Calculated properties

## SrO$_2$ [#139], compare: structure
RPBE against the same structure relaxed again results
energy in RPBE above the lower structure in its try's report: 45 meV per atom

## MgTa2O6 [P321], compare: structure
RPBE against the same structure relaxed again results
energy in RPBE above the lower structure in its try's report: 29 meV per atom

## shandite-type Pd$_3$Pb$_2$S$_2$, compare: structure
RPBE against the same structure relaxed again results
energy in RPBE above the lower structure in its try's report: 12 meV per atom